Simulation summary

formula, space group, case, method, remark, result
cubic Mo, Im-3m, "Ru_Mo at the 71° mixed 1/2⟨111⟩ dislocation, 1/2⟨111⟩(110) slip system, dislocation line along ⟨111⟩, one defect every 8.1 Å along the dislocation", RPBE on PBEsol geometries, the same calculation in r2SCAN missed its lab check in other metals, "segregation energy to the dislocation, sign chosen so that positive means attraction 0.71 eV"
cubic Si, Fd-3m, "substitutional In on the Si site at the 30° Shockley partial dislocation, Burgers vector 1/6⟨112⟩, line along ⟨110⟩, glide plane (111), core structure: glide set, with its core atoms paired along the line, one defect per 15.4 Å of line", r2SCAN, this method missed its lab check, "dislocation binding energy for a Fermi level 0.14 eV above the valence band maximum, positive if attractive 0.58 eV; dislocation binding energy for a Fermi level 0.73 eV above the valence band maximum, positive if attractive 0.50 eV"
W, Im-3m, "Al on W's site at the 1/2⟨111⟩ screw dislocation, Burgers vector 1/2⟨111⟩, line along ⟨111⟩, one defect per 8.2 Å of line", r2SCAN on PBEsol geometries, this method missed its lab check, "segregation energy to the dislocation, sign chosen so that positive means attraction 0.53 eV"
Ir, Fm-3m, "interstitial B at the 1/2⟨110⟩ edge dislocation, Burgers vector 1/2⟨110⟩, line along ⟨112⟩, glide plane (111), one defect per 9.4 Å of line", RPBE on PBEsol geometries, the same calculation in r2SCAN missed its lab check in other metals, "segregation energy to the dislocation, sign chosen so that positive means attraction 1.51 eV"
cubic Rh, Fm-3m, "S solute substituting for Rh at the 60° dislocation with Burgers vector 1/2⟨110⟩, 1/2⟨110⟩(111) slip system, dislocation line along ⟨110⟩, one defect every 8.0 Å along the dislocation", r2SCAN on PBEsol geometries, this method missed its lab check in other metals, "segregation energy to the dislocation, sign chosen so that positive means attraction 0.83 eV"
hexagonal SiC, P6₃mc, "V_C in the Si core of the 30° basal-plane Shockley partial dislocation, 4H polytype, Burgers vector 1/3⟨1-100⟩, line along ⟨11-20⟩, glide plane (0001), core structure: glide set, with its core atoms paired along the line, one defect per 12.3 Å of line", HSE06 on r2SCAN geometries, the same calculation in r2SCAN missed its lab check in Si, "dislocation binding energy for a Fermi level 0.72 eV above the valence band maximum, positive if attractive 1.08 eV; dislocation binding energy for a Fermi level 2.96 eV above the valence band maximum, positive if attractive 2.08 eV"
cubic GaAs, F-43m, "Ga-site Mg at a perfect (undissociated) screw dislocation, Burgers vector 1/2⟨110⟩, line along ⟨110⟩, core structure: glide set, reconstructed with a double period, one defect per 16.0 Å of line", HSE06 on r2SCAN geometries, the same calculation in r2SCAN missed its lab check in Si, "dislocation binding energy for a Fermi level 0.17 eV above the valence band maximum, positive if attractive 1.06 eV; dislocation binding energy for a Fermi level 1.16 eV above the valence band maximum, positive if attractive 0.54 eV"
hexagonal Ru, P6₃/mmc, "Ru-site Al at an ⟨a⟩ edge dislocation of the prismatic slip system, 1/3⟨11-20⟩(1-100) slip system, line direction ξ = [0001], 1 defect per 8.5 Å of line length", PBEsol, the same calculation in r2SCAN missed its lab check in other metals, "segregation energy to the dislocation, sign chosen so that positive means attraction 1.10 eV"
GaN, P63mc, "Ge on Ga's site at the threading screw (c-type) dislocation, Burgers vector [0001], line along [0001], lowest core structure found, one defect per 10.4 Å of line", r2SCAN, this method missed its lab check in Si, "dislocation binding energy for a Fermi level 1.02 eV above the valence band maximum, positive if attractive 0.79 eV; dislocation binding energy for a Fermi level 2.25 eV above the valence band maximum, positive if attractive 0.92 eV"
cubic Ta, Im-3m, "Ta monovacancy at a 1/2⟨111⟩ dislocation of screw character, b = 1/2⟨111⟩, line direction ⟨111⟩, defect spacing of 8.5 Å along the line", r2SCAN on PBEsol geometries, this method missed its lab check, "segregation energy to the dislocation, sign chosen so that positive means attraction 0.53 eV"
cubic Ge, Fd-3m, "Lomer edge dislocation with an Co interstitial, Burgers vector 1/2⟨110⟩, line along ⟨110⟩, glide plane (001), core structure: 5/7 ring, one defect per 16.1 Å of line", HSE06 on r2SCAN geometries, the same calculation in r2SCAN missed its lab check in Si; an electronic state is unsure; the crystal between the cell's cores is strongly sheared, "dislocation binding energy of the defect with charge +1, positive if attractive 0.11 eV; dislocation binding energy of the defect with charge 0, positive if attractive 0.86 eV"
cubic Ni, Fm-3m, "Mo solute substituting for Ni at the edge dislocation with Burgers vector 1/2⟨110⟩, 1/2⟨110⟩(111) slip system, dislocation line along ⟨112⟩, one defect every 8.7 Å along the dislocation", r2SCAN on RPBE geometries, this method missed its lab check, "segregation energy to the dislocation, sign chosen so that positive means attraction 0.40 eV"